CuSbS3 (space group R-3) / r2SCAN+rVV10 (remark: may be too low, without LO-TO splitting) / highest phonon frequency: 343 cm-1
La3MoO7 (space group Cmcm) / r2SCAN+U (remark: has imaginary modes; without LO-TO splitting) / highest zone-center phonon frequency: 731 cm-1
Ag2NiMnO4 (space group P2/m), at 600 K / r2SCAN+U / lattice thermal conductivity within one 100 nm grain (a): 6.0 W/(m K) / lattice thermal conductivity within one 100 nm grain (b): 8.6 W/(m K) / lattice thermal conductivity within one 100 nm grain (c): 6.7 W/(m K)
Lu3TaO7 (space group P-1) / DFT (r2SCAN) (remark: without LO-TO splitting) / highest zone-center phonon frequency: 915 cm-1
MnFe(PO4)2 (space group Pmn21), at 300 K / r2SCAN+U / frequency below which heat is carried (50%): 68 cm-1 / frequency below which heat is carried (90%): 166 cm-1
YSc(BO3)2 (space group R-3) / DFT (r2SCAN) / highest phonon frequency: 1380 cm-1 / highest longitudinal phonon frequency at gamma: 1380 cm-1 / mean phonon frequency: 520 cm-1 / Debye temperature of the mean phonon frequency: 997 K / widest phonon gap: 273 cm-1 / zero point energy: 96.6 meV/atom
Cd2Sn2SbAs3 (space group C2), at 600 K / r2SCAN+rVV10 / lattice thermal conductivity: 2.3 W/(m K) / isotopically pure lattice thermal conductivity: 2.3 W/(m K) / lattice thermal conductivity in 100 nm grains: 1.4 W/(m K) / lattice thermal diffusivity: 1.7 mm²/s / isochoric heat capacity: 1.39 MJ/(m³ K) / heat capacity weighted anharmonic linewidth percent of frequency: 3.7
manganese carbodiimide (space group R-3m), at 300 K / DFT (r2SCAN) / lattice thermal conductivity within one 100 nm grain (a): 6.7 W/(m K) / lattice thermal conductivity within one 100 nm grain (b): 6.7 W/(m K) / lattice thermal conductivity within one 100 nm grain (c): 7.7 W/(m K)
Bi2Ge2Te5 (space group R3m), at 600 K / r2SCAN+rVV10 / median free path (heat carriers): 6.9 nm / median speed (heat carriers): 1.1 km/s / median lifetime (heat carriers): 6.1 ps
Zn2Fe3RhO8 (space group R-3m) / r2SCAN+U / net magnetic moment: 0.00 μB/atom
LaZnAl11O19 (space group P63mc) / DFT (r2SCAN) / mean on site force constant (La): 155 N/m / mean on site force constant (Zn): 227 N/m / mean on site force constant (Al): 360 N/m / mean on site force constant (O): 289 N/m
vanadium monosulfide (space group Cmcm), S 2p core-level photoemission, reference: 2H-TaS2, in space group 194 / DFT (r2SCAN) / binding energy from the valence band top: 162.21 eV / binding energy shift: 1.40 eV / initial state part of the shift: 0.83 eV / screening part of the shift: 0.56 eV
WSiO5 (space group C2/c), hole-type charge carriers / HSE06 with spin–orbit coupling / Seebeck coefficient at 600 K (doping 1e+18 per cm³): 783 μV/K / Seebeck coefficient at 600 K (doping 1e+19 per cm³): 585 μV/K / Seebeck coefficient at 600 K (doping 1e+20 per cm³): 387 μV/K / Seebeck coefficient at 600 K (doping 1e+21 per cm³): 191 μV/K
Ag3SbS4 (space group Pmn21) / DFT (r2SCAN) / energy above hull: 9 meV/atom / cohesive energy: 3.05 eV/atom / density: 4.92 g/cm³ / formation energy with spin-orbit coupling: -0.178 eV/atom
SrAg2SiSe2S2 (space group C2) / r2SCAN with spin–orbit coupling (remark: The undoped crystal's own electrons and holes change the coefficient by 10 μV/K or more up to 10¹⁸ per cm³ at 900 K, and the second set's often at heavier doping and lower temperature too. Those values hang on the gap, and on giving electrons and holes the same relaxation time. r2SCAN usually makes a gap too narrow. HSE06 gives these bands a gap of 1.35 eV) / undoped Seebeck coefficient (600 K): -164 μV/K / undoped Seebeck coefficient (900 K): -105 μV/K
lithium triniobate (space group Cm) / DFT (r2SCAN) (remark: signs depend on the cell's orientation) / Pockels coefficient (r62): -11.7 pm/V / Pockels coefficient (r42): 5.34 pm/V / Pockels coefficient (r11): -4.09 pm/V / Pockels coefficient (r33): 4.08 pm/V / Pockels coefficient (r51): -2.72 pm/V / Pockels coefficient (r21): -2.58 pm/V
Cs3AuGe4 (space group Pmmn), holes / HSE06 with spin–orbit coupling / Seebeck coefficient at 600 K (doping 1e+18 per cm³): 688 μV/K / Seebeck coefficient at 600 K (doping 1e+19 per cm³): 490 μV/K / Seebeck coefficient at 600 K (doping 1e+20 per cm³): 294 μV/K / Seebeck coefficient at 600 K (doping 1e+21 per cm³): 121 μV/K
C10H8CdN2O2S2 (space group P21/c) / r2SCAN+rVV10 / rms displacement along one axis at 0 K (N): 0.058 Å / rms displacement along one axis at 0 K (H): 0.137 Å / rms displacement along one axis at 0 K (Cd): 0.047 Å / rms displacement along one axis at 0 K (C): 0.067 Å / rms displacement along one axis at 0 K (O): 0.066 Å / rms displacement along one axis at 0 K (S): 0.060 Å
pyrite-type PtP2 (space group Pa-3) / DFT (r2SCAN) / vibrational free energy (50 K): 56 meV/atom / vibrational free energy (100 K): 55 meV/atom / vibrational free energy (200 K): 45 meV/atom / vibrational free energy (298 K): 28 meV/atom / vibrational free energy (600 K): -64 meV/atom / vibrational free energy (1000 K): -244 meV/atom
Zn2SnSiN4 (space group Pmn21) / DFT (r2SCAN) / mean phonon frequency (Zn): 187 cm-1 / mean phonon frequency (Sn): 190 cm-1 / mean phonon frequency (Si): 513 cm-1 / mean phonon frequency (N): 587 cm-1
Ca2ZrTiO6 (space group P21/c) / DFT (r2SCAN) / vibrational free energy (50 K): 62 meV/atom / vibrational free energy (100 K): 61 meV/atom / vibrational free energy (200 K): 53 meV/atom / vibrational free energy (298 K): 36 meV/atom / vibrational free energy (600 K): -50 meV/atom / vibrational free energy (1000 K): -222 meV/atom
SrTiGeO5 (space group P21/c), at 300 K / DFT (r2SCAN) / lattice thermal conductivity within one 100 nm grain (a): 3.4 W/(m K) / lattice thermal conductivity within one 100 nm grain (b): 2.9 W/(m K) / lattice thermal conductivity within one 100 nm grain (c): 2.9 W/(m K)
spinel Ho2MgSe4, at 600 K / r2SCAN+rVV10 / lattice thermal conductivity: 2.4 W/(m K) / isotopically pure lattice thermal conductivity: 2.4 W/(m K) / lattice thermal conductivity in 100 nm grains: 1.5 W/(m K) / lattice thermal diffusivity: 1.6 mm²/s / isochoric heat capacity: 1.50 MJ/(m³ K) / heat capacity weighted anharmonic linewidth percent of frequency: 3.2
BiScO4 (space group Cmmm), holes / r2SCAN with spin–orbit coupling (remark: The undoped crystal's own electrons and holes change the coefficient by 10 μV/K or more up to 10¹⁹ per cm³ at 900 K, and the second set's often at heavier doping and lower temperature too. Those values, of which some even have their sign reversed, hang on the gap, and on giving electrons and holes the same relaxation time. r2SCAN usually makes a gap too narrow. HSE06 gives these bands a gap of 1.80 eV) / Seebeck coefficient at 900 K (doping 1e+18 per cm³): -49 μV/K / Seebeck coefficient at 900 K (doping 1e+19 per cm³): 496 μV/K / Seebeck coefficient at 900 K (doping 1e+20 per cm³): 327 μV/K / Seebeck coefficient at 900 K (doping 1e+21 per cm³): 155 μV/K